DFT results

Sr₂Ti₂O₅ (Pmmm, No. 47) / r2SCAN / mean atomic volume 13 A^3/atom
Au₃Ni₄In₂ (C2/m, No. 12), -2% (001) biaxial strain / HSE06 / mean atomic volume 15 A^3/atom